Computed values

We ran HSE06 on r²SCAN geometries on AlP (F-43m) with Zn on 6.25% of the Al sites (1.5×10²¹ cm⁻³) (periodic array of neutral dopants, at the undoped r2SCAN lattice, no spin-orbit coupling) (remark: not checked against measurements) and found that its number of free holes per dopant is 1 and its calculated band gap of the undoped host is 2.284 eV.